DFT results

## Te3As4 in R-3m
optB86b-vdW results
remark: doubtful
density of states N(E) averaged over approximately E_F ± 0.4 eV: 0.241 states/eV per atom